MgHgTe$_2$ (I$\bar{4}$2d) by GW (G₀W₀@r2SCAN) → calculated energy band gap 1.9 eV
Y$_2$WO$_6$ (P4$_2$/mnm) by HSE06 → calculated energy band gap 4.1 eV
C$_6$H$_4$Cl$_4$GaNSTe (P$\bar{1}$) by HSE06 → calculated energy band gap 1.6 eV
RaCeCuS$_3$ (Cmcm) by HSE06 → calculated energy band gap 2.3 eV
La$_2$PdPt$_3$As$_4$ (P$\bar{4}$m2) by HSE06 → calculated energy band gap 0.0 eV
RbNpNbO6 (Imma) by HSE06 → calculated energy band gap 3.2 eV
Cs$_4$Pr$_3$BiS$_8$ (R$\bar{3}$m) by r2SCAN+rVV10 (remark: 4f levels left out) → calculated energy band gap 2.4 eV
CsRbK2OI2 (I4mm) by HSE06 → calculated energy band gap 2.6 eV
C$_{32}$H$_{40}$N$_2$S$_2$ (P$\bar{1}$) by HSE06 → calculated energy band gap 2.4 eV
La$_2$GaSn (Amm2) by r²SCAN → calculated energy band gap 0.0 eV
NaTmBr$_4$ (P2/m) by HSE06 (remark: 4f levels left out) → calculated energy band gap 4.5 eV
Ti$_2$O$_3$ (C2/m) by HSE06 → calculated energy band gap 1.9 eV; vs experiment: Ti2O3 (α, R-3c): band gap 0.1 eV (approximate value)
Na$_4$Zr$_3$S$_8$ (R$\bar{3}$m) by r²SCAN → calculated energy band gap 1.5 eV
AgPO$_3$ (Pnma) by HSE06 → calculated energy band gap 3.6 eV
Rb2LiPCl6 (Fm-3m) by HSE06 → calculated energy band gap 3.3 eV
Sr3Pd7Sb2 (P2/m) by r²SCAN → calculated energy band gap 0.0 eV